formula, space group, functional, modulus of rigidity [GPa], Young's modulus [GPa]
triclinic ZnFe2(SeO4)4, P-1, r2SCAN+U, 15, 39
Lu5GaTe4, C2/m, r2SCAN+rVV10, 39, 98
Heusler Li2CaSn, -, DFT-r2SCAN, 31, 72
monoclinic SrLaZnSbO6, P2_1, DFT-r2SCAN, 62, 164
Cu2Ti5O11, P-1, r2SCAN+U, 32, 83
hexagonal RbHf5N6, P-6m2, DFT-r2SCAN, 114, 284
orthorhombic Y2TiO5, -, DFT-r2SCAN, 72, 185
Li2CaMgAl2N4, P-1, DFT-r2SCAN, 76, 187
orthorhombic Li2FeSiO4, Pmn2_1, r2SCAN+U, 48, 124
monoclinic Ca5Mn2N6, Pm, DFT-r2SCAN, 36, 94
triclinic K2FeGeSi2O9, P-1, r2SCAN+U, 48, 122
hexagonal Ti3Ir2AlB4, P6_3/mmc, DFT-r2SCAN, 153, 379